{"formula": "Al5Sb3Se3", "sg": "Pmm2", "case": "Ga substituting for Al (next to 3 Sb and 1 Se), 1 in 20", "xc": "r2SCAN meta-GGA", "lattice constant a [Å]": 4.163, "lattice constant b [Å]": 12.47, "lattice constant c [Å]": 6.021, "mean distance from the doped site to its 4 nearest neighbours [Å]": 2.586, "change in volume per atom [%]": -0.068}
{"formula": "tetragonal Ag2Au4Ca", "sg": "No. 139", "case": "(101) surface, 4.3 Å thick", "xc": "r2SCAN meta-GGA", "density of states within about 0.2 eV of the Fermi level [states/eV per atom]": 0.341}
{"formula": "RuIr", "sg": "P-6m2", "case": "(11-20) surface, 5.4 Å film", "xc": "HSE06 hybrid DFT", "theoretical band gap [eV]": 0.00}
{"formula": "tetragonal ZnRhSr", "sg": "No. 129", "xc": "TM", "remark": "doubtful: it includes the strain energy of another functional's geometry", "formation energy [eV/atom]": -0.28}
{"formula": "trigonal Ga7InTe3Se5", "sg": "No. 156", "case": "cadmium substitutional on gallium (site 3 of 7), substituted fraction x = 1/21", "xc": "r2SCAN+D3(BJ)", "remark": "doubtful", "theoretical widest gap near the Fermi level [eV]": 0.266}
{"formula": "trigonal Sn4TaSe10", "sg": "No. 164", "case": "chlorine substitutional on selenium (site 2 of 5), substituted fraction x = 1/30", "xc": "r2SCAN-L", "density of states within about 0.4 eV of the Fermi level [states/eV per atom]": 0.281}
{"formula": "tetragonal Pt7MnGe2", "sg": "No. 139", "case": "(100) surface, 3.9 Å thick", "xc": "DFT (PBEsol)", "work function [eV]": 5.04}
{"formula": "monoclinic AgRbO2", "sg": "No. 15", "case": "(100) surface, 9.8 Å thick", "xc": "HSE06 hybrid DFT", "mean distance to the nearest neighbour [Å]": 2.197, "distance between the film's outermost nuclei [Å]": 8.923, "shortest distance between two atoms [Å]": 1.976}
{"formula": "Ti6PtSn", "sg": "Pm-3", "case": "Au substituting for Pt, 1 in 4", "xc": "HSE06 hybrid DFT", "density of states within about 0.4 eV of the Fermi level [states/eV per atom]": 0.628}
{"formula": "tetragonal Au2Cs3I", "sg": "No. 123", "case": "sulfur substitutional on iodine, substituted fraction x = 1/4", "xc": "DFT (PBEsol)", "remark": "doubtful: the moment doesn't fit the electron count, so bands are partly filled on this k-mesh", "net spin moment of the cell [μB]": 0.778, "largest spin moment on one atom [μB]": 0.321}
{"formula": "orthorhombic AuCaSrSi3", "sg": "No. 69", "case": "silver substitutional on gold, substituted fraction x = 1/4", "xc": "HSE06 hybrid DFT", "density of states within about 0.4 eV of the Fermi level [states/eV per atom]": 0.141}
{"formula": "orthorhombic W5Ta6Ti", "sg": "No. 71", "case": "(001) surface, 20.5 Å thick", "xc": "r2SCAN meta-GGA", "density of states within about 0.2 eV of the Fermi level [states/eV per atom]": 0.878}